Calculated properties

CoPtGeSi(010) (space group Pmc21, orthorhombic), 12.1 Å film by r2SCAN meta-GGA -> work function 4.6 eV
Nb3Te4(0001) (space group P63/m, hexagonal), 7.2 Å film by r2SCAN+rVV10 -> work function 4.4 eV
tantalum hemicarbide, (11-20) surface slab, about 8 Å thick, with Zr for the outermost Ta by r2SCAN meta-GGA -> work function 3.1 eV
HfMoN2(11-20) (space group P-6m2, hexagonal), 3.6 Å film by DFT-LDA -> work function 3.6 eV
ZrSnS2Se2 (space group Pm, monoclinic), freestanding sheet, 1 layer by rev-vdW-DF2 (remark: doubtful) -> work function 6.1 eV
PdAg3, (100) surface slab, about 10 Å thick, with Ni for the outermost Pd by r2SCAN meta-GGA -> work function 4.4 eV
Zr3Si2(100) (space group P4/mbm, tetragonal), 7.1 Å film by DFT-LDA -> work function 3.8 eV
half-Heusler LuNiSb(110), 8.7 Å film by optB88-vdW -> work function 3.7 eV
ε-dititanium nitride(100), 12.4 Å film by WC -> work function 2.4 eV
TaTiB2(10-10) (space group R-3m, rhombohedral), 3.7 Å film by DFT (PBE) -> work function 3.3 eV
Ni2GeSi(001) (space group P21/m, monoclinic), 5.8 Å film by r2SCAN meta-GGA -> work function 4.5 eV
AgAl(11-20) (space group R-3m, rhombohedral), 7.4 Å film by optB88-vdW -> work function 4.6 eV
chromium dioxide, (001) surface slab, about 7 Å thick by WC -> work function 5.9 eV
tin, (110) surface slab, about 10 Å thick by DFT (PBEsol) -> work function 4.3 eV
SnCuO2 (space group Cm), sheet, 2 layers by DFT-LDA -> work function 4.8 eV
NiCu2, (111) film, about 13 Å thick, with V for the outermost Cu by RPBE -> work function 3.5 eV